Ni₃Zn₂Al in P4/mmm by r²SCAN => Im ε_inter at ħω = 3 eV 6.7, Im ε_inter at ħω = 5 eV 8.1
ordered Ba₀.₅Sr₀.₅CuP in P-3m1 by r²SCAN => Im ε_inter at ħω = 0.5 eV 0.23, Im ε_inter at ħω = 0.75 eV 0.50, Im ε_inter at ħω = 1 eV 0.05, Im ε_inter at ħω = 1.25 eV 1.4, Im ε_inter at ħω = 1.5 eV 4.0, Im ε_inter at ħω = 2 eV 7.7
PdCu₄Ga₄ in I4/mmm by r²SCAN => Im ε_inter at ħω = 3 eV 12, Im ε_inter at ħω = 5 eV 7.2
LaYCuAg in F-43m by r²SCAN => Im ε_inter at ħω = 3 eV 8.0, Im ε_inter at ħω = 5 eV 4.7
Sc₄SnC₂Sb in P-6m2 by r²SCAN => Im ε_inter at ħω = 3 eV 9.5, Im ε_inter at ħω = 5 eV 7.6
Nb₂RuB₂ in Immm by r²SCAN => Im ε_inter at ħω = 0.5 eV 92, Im ε_inter at ħω = 0.75 eV 62, Im ε_inter at ħω = 1 eV 43, Im ε_inter at ħω = 1.25 eV 31, Im ε_inter at ħω = 1.5 eV 25, Im ε_inter at ħω = 2 eV 21
MgNiRuIn in F-43m by r²SCAN => Im ε_inter at ħω = 0.5 eV 23, Im ε_inter at ħω = 0.75 eV 26, Im ε_inter at ħω = 1 eV 30, Im ε_inter at ħω = 1.25 eV 25, Im ε_inter at ħω = 1.5 eV 19, Im ε_inter at ħω = 2 eV 15
Ti₃RuCu₂ in P4/mmm by r²SCAN => Im ε_inter at ħω = 3 eV 18, Im ε_inter at ħω = 5 eV 13
AgBiO(AsO4) in C2/c by r²SCAN => Im ε_inter at ħω = 3 eV 1.1, Im ε_inter at ħω = 5 eV 2.3
Ca₂MgAgN in P4/mmm by r²SCAN => Im ε_inter at ħω = 0.5 eV 50, Im ε_inter at ħω = 0.75 eV 21, Im ε_inter at ħω = 1 eV 8.3, Im ε_inter at ħω = 1.25 eV 4.0, Im ε_inter at ħω = 1.5 eV 2.4, Im ε_inter at ħω = 2 eV 3.3
BaNi₂Zn in R-3m by r²SCAN => Im ε_inter at ħω = 3 eV 9.5, Im ε_inter at ħω = 5 eV 2.6
Fe₃Rh in Immm by r²SCAN => Im ε_inter at ħω = 0.5 eV 39, Im ε_inter at ħω = 0.75 eV 37, Im ε_inter at ħω = 1 eV 33, Im ε_inter at ħω = 1.25 eV 29, Im ε_inter at ħω = 1.5 eV 25, Im ε_inter at ħω = 2 eV 21
Zr6MnTe2 in P-62m by r²SCAN => Im ε_inter at ħω = 3 eV 14, Im ε_inter at ħω = 5 eV 9.0
SrRuSn₄ in I4/mcm by r²SCAN => Im ε_inter at ħω = 3 eV 18, Im ε_inter at ħω = 5 eV 9.8
EuAuIn₂ in Cmcm by r²SCAN => Im ε_inter at ħω = 0.5 eV 47, Im ε_inter at ħω = 0.75 eV 45, Im ε_inter at ħω = 1 eV 38, Im ε_inter at ħω = 1.25 eV 28, Im ε_inter at ħω = 1.5 eV 24, Im ε_inter at ħω = 2 eV 22
VNi₄Pt₃ in I4/mmm by r²SCAN => Im ε_inter at ħω = 0.5 eV 164, Im ε_inter at ħω = 0.75 eV 111, Im ε_inter at ħω = 1 eV 69, Im ε_inter at ħω = 1.25 eV 54, Im ε_inter at ħω = 1.5 eV 47, Im ε_inter at ħω = 2 eV 30
Y2TiRh4As3 in P-4m2 by r²SCAN => Im ε_inter at ħω = 3 eV 16, Im ε_inter at ħω = 5 eV 8.5
LaScGe₂ in Pnma by r²SCAN => Im ε_inter at ħω = 0.5 eV 47, Im ε_inter at ħω = 0.75 eV 26, Im ε_inter at ħω = 1 eV 22, Im ε_inter at ħω = 1.25 eV 18, Im ε_inter at ħω = 1.5 eV 15, Im ε_inter at ħω = 2 eV 14
Ni4CuAl3 in P4/mmm by r²SCAN => Im ε_inter at ħω = 3 eV 8.0, Im ε_inter at ħω = 5 eV 10
Y₂Mg₃Ag₂ in C2/m by r²SCAN => Im ε_inter at ħω = 3 eV 5.9, Im ε_inter at ħω = 5 eV 4.0
MgNi₆Ga₅ in Cmmm by r²SCAN => Im ε_inter at ħω = 0.5 eV 69, Im ε_inter at ħω = 0.75 eV 15, Im ε_inter at ħω = 1 eV 6.9, Im ε_inter at ħω = 1.25 eV 6.6, Im ε_inter at ħω = 1.5 eV 7.2, Im ε_inter at ħω = 2 eV 9.0
Ta₃Pt₂N in P4₁32 by r²SCAN => Im ε_inter at ħω = 0.5 eV 132, Im ε_inter at ħω = 0.75 eV 86, Im ε_inter at ħω = 1 eV 54, Im ε_inter at ħω = 1.25 eV 26, Im ε_inter at ħω = 1.5 eV 25, Im ε_inter at ħω = 2 eV 21
IrCu₃Zn₄ in Pmma by r²SCAN => Im ε_inter at ħω = 3 eV 9.1, Im ε_inter at ħω = 5 eV 8.5
CaMg₃Cu₂ in P6/mmm by r²SCAN => Im ε_inter at ħω = 0.5 eV 127, Im ε_inter at ħω = 0.75 eV 59, Im ε_inter at ħω = 1 eV 24, Im ε_inter at ħω = 1.25 eV 17, Im ε_inter at ħω = 1.5 eV 14, Im ε_inter at ħω = 2 eV 7.6